Simulation summary

tetragonal BaBiIn3(100) slab [I4mm], 4.9 Å film | LDA (remark: doubtful: it includes the strain energy of another functional's geometry) | surface energy 0.6 J/m²
tetragonal AuNbTi(001) slab [P4/nmm], 9.2 Å film | rMS-RPBEl (remark: doubtful: it includes the strain energy of another functional's geometry) | surface energy 1.5 J/m²